According to DFT-r2SCAN, a suspended (100)-oriented film, 3.1 nm in thickness, of CoSi2 (cobalt disilicide) (Fm-3m) (23-layer slab, Si-terminated on both sides) has a relaxed interlayer spacing (layers 1 and 2 from the top) of 1.296 Å, a relaxed interlayer spacing (layers 2 and 3 from the top) of 1.334 Å and a relaxed interlayer spacing (layers 3 and 4 from the top) of 1.315 Å. According to DFT-r2SCAN, a suspended (100)-oriented film, 1.94 nm in thickness, of RuAl (ruthenium aluminide) (Pm-3m) (13-layer slab, Al-terminated on both sides) has a relaxed interlayer spacing (layers 1 and 2 from the top) of 1.227 Å, a relaxed interlayer spacing (layers 2 and 3 from the top) of 1.564 Å and a relaxed interlayer spacing (layers 3 and 4 from the top) of 1.476 Å. According to DFT-r2SCAN, a suspended (111)-oriented film, 1.76 nm in thickness, of Rh (rhodium) (Fm-3m) (8-atomic-layer slab, ordered F adsorption on the top side at a coverage of 8 × 10¹⁴ atoms/cm²) has a relaxed interlayer spacing (layers 1 and 2 from the top) of 2.144 Å, a relaxed interlayer spacing (layers 2 and 3 from the top) of 2.197 Å and a relaxed interlayer spacing (layers 3 and 4 from the top) of 2.204 Å.